DFT results

HPbOCl in Pnma (+4.5% shear strain between [001] and [010]) was studied in rev-vdW-DF2, where its electron effective mass equals 0.85 m_e.

Within DFT (r2SCAN), yttrium orthoniobate in No. 4 is found to have an electron effective mass of 1.97 m_e.

Within DFT (PBE), ordered Si0.5Sn0.5 in No. 160 ((0001) biaxial strain, ε = -1%) (remark: doubtful) is found to have an electron effective mass of 0.03 m_e.

aluminium antimonide (fixed GaSb cell) was studied in r²SCAN+D4, where its electron effective mass equals 0.31 m_e. Measurements on unstrained AlSb (F-43m) find an electron mass of 0.3 m_e (optical).

Within DFT (PBEsol), titania in No. 181 ((0001) biaxial strain, ε = -2%) is found to have an electron effective mass of 1.16 m_e. As measured, unstrained TiO2 (anatase, I41/amd) has an electron mass of 1 m_e (single crystal).

Within DFT (PBE), ordered W0.5Mo0.5O3 in No. 85 (remark: doubtful) is found to have an electron effective mass of 0.24 m_e.

Mg6ZnS7 in No. 166 (+2% strain along [0001], no Poisson relaxation) was studied in DFT (PBEsol), where its electron effective mass equals 0.40 m_e.

Within mBJ, Nowotny–Juza lithium zinc phosphide is found to have an electron effective mass of 0.34 m_e.

Pb2HfTiO6 in No. 99 was studied in DFT (PBE) (remark: doubtful), where its electron effective mass equals 0.97 m_e.

Within DFT (LDA), In2Al3BN6 in Cm is found to have an electron effective mass of 0.27 m_e.

magnesium metavanadate in No. 12 was studied in WC (remark: doubtful), where its electron effective mass equals 2.75 m_e.

W2MoO9 in No. 65 ((001) biaxial strain, ε = +3.6%) was studied in DFT (PBE) (remark: doubtful: the gap is so narrow that the bands may be inverted), where its electron effective mass equals 0.24 m_e.

Within SCAN, strontium hafnium oxide in No. 127 is found to have an electron effective mass of 0.49 m_e.

LiHNb2O6 in No. 146 was studied in DFT (PBE) (remark: doubtful: the k-points may have missed a band edge, or a crossing of bands), where its electron effective mass equals 1.79 m_e.

ordered Ba0.5Sr0.5F2 in No. 123 was studied in DFT (PBEsol), where its electron effective mass equals 0.53 m_e.

Within rev-vdW-DF2, GeYSb3Te7 in P3m1 is found to have an electron effective mass of 0.21 m_e.

Li6CdO4 in No. 137 was studied in LDA+U, where its electron effective mass equals 0.53 m_e.

ZrSi5N8 in No. 82 was studied in DFT (LDA) (remark: doubtful), where its electron effective mass equals 1.11 m_e.

Within DFT (PBE), ordered Ge1.5Si1.5N4 in No. 6 is found to have an electron effective mass of 0.38 m_e.

Cd4HgZnS6 in No. 8 was studied in DFT (LDA), where its electron effective mass equals 0.07 m_e.

A sheet of PbO (+2.4% uniaxial strain in its plane, at right angles to a shortest lattice vector) was studied in DFT (r2SCAN) (remark: doubtful), where its electron effective mass equals 0.43 m_e.

Within DFT (PBEsol), HfSiC2 in No. 156 (uniaxial strain ε = -2% along [0001]) is found to have an electron effective mass of 0.31 m_e.

Within DFT (PBE), GaNbC2 in No. 186 (remark: doubtful: the gap is so narrow that the bands may be inverted) is found to have an electron effective mass of 0.33 m_e.

Within DFT (r2SCAN), ZrGeO4 in Cmmm is found to have an electron effective mass of 0.40 m_e.